Computed values

We ran r²SCAN molecular dynamics on a recoiling O atom in InGaZnO4 (layered, Ga/Zn-ordered structure, axes b < a < c, bonded to 3 In and 1 Zn, 182-atom cell at 0 K, kicked about 3° off [001], 60° from pointing at a bonded neighbour, on a line that passes 1.7 Å from the Zn atom 4.1 Å ahead, one trajectory after a recoil of 14.3 eV) (remark: may be off, as a trajectory didn't conserve energy well) and found that its time of maximum potential energy is 37.2 fs, its PKA displacement magnitude Δr at maximum E_pot is 2.94 Å, its d_min(Ga–Ga) reached in the cell is 2.81 Å, its d_min(Ga–In) reached in the cell is 3.27 Å, its d_min(Ga–O) reached in the cell is 1.73 Å and its d_min(Ga–Zn) reached in the cell is 2.89 Å.
We ran r²SCAN molecular dynamics on the N primary knock-on atom (PKA) in GaN [No. 186] (wurtzite phase, primary knock-on atom with 4 Ga nearest neighbors, 192-atom simulation cell, T = 0 K, initial velocity ~3° from antiparallel to the vector to one of them, 68° from the vector to a nearest neighbor and 107° from the c-axis, aimed 1.4 Å wide of the N atom 4.3 Å ahead, one 17.2 eV recoil event) and found that its time of maximum potential energy is 64.4 fs, its PKA displacement magnitude Δr at maximum E_pot is 4.49 Å, its d_min(Ga–Ga) reached in the cell is 2.79 Å, its d_min(Ga–N) reached in the cell is 1.63 Å and its d_min(N–N) reached in the cell is 1.19 Å.